Simulation summary

## Sr10Al4Si6O (Immm), r2SCAN structure, axes a < b < c
PBEsol results
specific Sharvin conductance, (001) plane: 0.0270 ×10¹⁵ S/m²
specific Sharvin conductance, (100) plane: 0.137 ×10¹⁵ S/m²
specific Sharvin conductance, (010) plane: 0.0265 ×10¹⁵ S/m²
specific Sharvin conductance, (110) plane: 0.129 ×10¹⁵ S/m²
specific Sharvin conductance, (101) plane: 0.132 ×10¹⁵ S/m²
specific Sharvin conductance, (011) plane: 0.0287 ×10¹⁵ S/m²

## SrCu4As2 (R-3m), r2SCAN structure
PBEsol results
specific Sharvin conductance, (0001) plane: 0.243 ×10¹⁵ S/m²
specific Sharvin conductance, (10-10) plane: 0.307 ×10¹⁵ S/m²
specific Sharvin conductance, (11-20) plane: 0.299 ×10¹⁵ S/m²
specific Sharvin conductance, (10-11) plane: 0.312 ×10¹⁵ S/m²

## Mg3TiNi2 (Fd-3m), after r2SCAN structural relaxation
PBEsol results
specific Sharvin conductance, (001) plane: 0.321 ×10¹⁵ S/m²
specific Sharvin conductance, (110) plane: 0.326 ×10¹⁵ S/m²
specific Sharvin conductance, (111) plane: 0.335 ×10¹⁵ S/m²

## RbAu5 (P6/mmm), r2SCAN structure
r²SCAN with spin–orbit coupling results
specific Sharvin conductance, (0001) plane: 0.413 ×10¹⁵ S/m²
specific Sharvin conductance, (10-10) plane: 0.330 ×10¹⁵ S/m²
specific Sharvin conductance, (11-20) plane: 0.335 ×10¹⁵ S/m²
specific Sharvin conductance, (10-11) plane: 0.411 ×10¹⁵ S/m²

## Mg3Ru2 (P4_132), after r2SCAN structural relaxation
HSE06 results
specific Sharvin conductance, (001) plane: 0.221 ×10¹⁵ S/m²
specific Sharvin conductance, (110) plane: 0.229 ×10¹⁵ S/m²
specific Sharvin conductance, (111) plane: 0.244 ×10¹⁵ S/m²

## YNiGe3 (Cmmm), geometry optimized at the r²SCAN level, axis convention a < c < b
HSE06 results
specific Sharvin conductance, (001) plane: 0.413 ×10¹⁵ S/m²
specific Sharvin conductance, (100) plane: 0.442 ×10¹⁵ S/m²
specific Sharvin conductance, (010) plane: 0.190 ×10¹⁵ S/m²
specific Sharvin conductance, (110) plane: 0.436 ×10¹⁵ S/m²
specific Sharvin conductance, (101) plane: 0.397 ×10¹⁵ S/m²
specific Sharvin conductance, (011) plane: 0.407 ×10¹⁵ S/m²

## Zr4NiP (P4/mcc), after r2SCAN structural relaxation
HSE06 results
specific Sharvin conductance, (001) plane: 0.437 ×10¹⁵ S/m²
specific Sharvin conductance, (100) plane: 0.341 ×10¹⁵ S/m²
specific Sharvin conductance, (110) plane: 0.345 ×10¹⁵ S/m²
specific Sharvin conductance, (101) plane: 0.418 ×10¹⁵ S/m²
specific Sharvin conductance, (111) plane: 0.401 ×10¹⁵ S/m²

## SrGaSn (P6_3/mmc), after r2SCAN structural relaxation
r²SCAN with spin–orbit coupling results
specific Sharvin conductance, (0001) plane: 0.138 ×10¹⁵ S/m²
specific Sharvin conductance, (10-10) plane: 0.0878 ×10¹⁵ S/m²
specific Sharvin conductance, (11-20) plane: 0.0873 ×10¹⁵ S/m²
specific Sharvin conductance, (10-11) plane: 0.0922 ×10¹⁵ S/m²

## RuB2 (Pmmn), geometry optimized at the r²SCAN level, axis convention a < c < b
HSE06 results
specific Sharvin conductance, (001) plane: 0.263 ×10¹⁵ S/m²
specific Sharvin conductance, (100) plane: 0.238 ×10¹⁵ S/m²
specific Sharvin conductance, (010) plane: 0.443 ×10¹⁵ S/m²
specific Sharvin conductance, (110) plane: 0.296 ×10¹⁵ S/m²
specific Sharvin conductance, (101) plane: 0.265 ×10¹⁵ S/m²
specific Sharvin conductance, (011) plane: 0.358 ×10¹⁵ S/m²

## Cu3Au-type TiIr3
LAK results
remark: not checked against measurements
specific Sharvin conductance, (001) plane: 0.917 ×10¹⁵ S/m²
specific Sharvin conductance, (110) plane: 0.871 ×10¹⁵ S/m²
specific Sharvin conductance, (111) plane: 0.886 ×10¹⁵ S/m²
average Sharvin conductance per unit area over all plane orientations: 0.891 ×10¹⁵ S/m²

## Os (P63/mmc)
LAK results
remark: not checked against measurements
specific Sharvin conductance, (0001) plane: 1.40 ×10¹⁵ S/m²
specific Sharvin conductance, (10-10) plane: 1.07 ×10¹⁵ S/m²
specific Sharvin conductance, (11-20) plane: 1.13 ×10¹⁵ S/m²
specific Sharvin conductance, (10-11) plane: 1.29 ×10¹⁵ S/m²
average Sharvin conductance per unit area over all plane orientations: 1.30 ×10¹⁵ S/m²

## B33 TiNi (Cmcm), geometry optimized at the r²SCAN level, axis convention a < c < b
PBEsol results
specific Sharvin conductance, (111) plane: 0.400 ×10¹⁵ S/m²